Computed values

CdSc2Zr (space group P4/mmm)
functional: GGA-PBEsol
volume: 21.9 Å³/atom

orthorhombic CdMg3S3Se (space group Pmm2, #25)
functional: PET-OMAD-S (machine-learned potential)
bulk modulus: 54 GPa